First-principles data

aluminum gallium phosphide Al3GaP4 (P-43m, No. 215), ε_biax = -1.6% in the (111) plane; r2SCAN+D4; hole eff. mass (directional harmonic avg.): 0.337 m_e
Ge5SiN8 (R-3m), -2.4% uniaxial strain along [1-100]; DFT (r2SCAN) (remark: doubtful); hole eff. mass (directional harmonic avg.): 0.778 m_e